Calculated properties

Crystal & Space group & Case & Theory & Optical transition energy (median) [eV] & E_strain [meV/atom] & Direction-averaged in-plane stress σ_ip (positive for tension) [GPa] \\
\hline
BiInO3 (bismuth indate) & #33 & +0.75% (100) biaxial strain & DFT (r2SCAN) & 6.440 & 0.434 & 0.919 \\